Calculated properties

| Formula | Space group | Theory | ΔH$_{f}$ [eV/atom] |
|---|---|---|---|
| Co$_{4}$Au$_{2}$Si$_{7}$ | C2/m | DFT-r2SCAN | -0.3 |
| Co$_{6}$ZnAs$_{4}$ | P$\bar{6}$m2 | DFT-r2SCAN | 0.0 |
| Ti$_{4}$Zn$_{3}$ | P6/mmm | DFT-r2SCAN | -0.2 |
| Ni2PtGe | Cmcm | DFT-r2SCAN | -0.2 |
| Ta$_{2}$V | Cmcm | DFT-r2SCAN | 0.0 |
| NaMg$_{2}$MnBr$_{8}$ | P2/m | r2SCAN+U+rVV10 | -1.4 |
| La$_{2}$RuRh$_{3}$Sb$_{4}$ | P$\bar{4}$m2 | DFT-r2SCAN | -0.9 |
| Ag$_{7}$SbTe$_{6}$ | R3 | r2SCAN+rVV10 | 0.0 |
| CaAgCoCl$_{5}$ | C2/c | r2SCAN+U+rVV10 | -1.5 |
| FeRh4Ga3 | P4/mmm | DFT-r2SCAN | -0.6 |
| Fe$_{3}$PtAl$_{4}$ | Pmmm | DFT-r2SCAN | -0.4 |
| Na$_{2}$SrGeS$_{4}$ | R3c | DFT-r2SCAN | -1.4 |
| SrCu(SeO$_{4}$)$_{2}$ | P$\bar{1}$ | DFT-r2SCAN | -1.2 |
| NiAlW$_{2}$O$_{8}$ | P1 | r2SCAN+U | -2.3 |
| CaGa$_{2}$Cl$_{8}$ | C2/m | r2SCAN+rVV10 | -1.8 |
| Sr$_{6}$AsN$_{2}$I$_{3}$ | C2/m | r2SCAN+rVV10 | -1.4 |
| SmCoGa$_{4}$ | Cmcm | DFT-r2SCAN | -0.5 |
| ZrAsS | Immm | DFT-r2SCAN | -1.4 |
| K2SmTmTe4 | P2/m | r2SCAN+rVV10 | -1.6 |
| Ba$_{4}$PdP$_{2}$ | I$\bar{4}$2d | r2SCAN+rVV10 | -1.1 |
| Sc$_{2}$Pd$_{2}$BiSb | Pm | DFT-r2SCAN | -1.0 |
| BaNiCuZn | R3m | DFT-r2SCAN | -0.1 |
| NiPd$_{4}$Se$_{8}$ | R$\bar{3}$m | DFT-r2SCAN | -0.3 |
| LaZr$_{2}$Co$_{9}$ | R$\bar{3}$m | DFT-r2SCAN | -0.1 |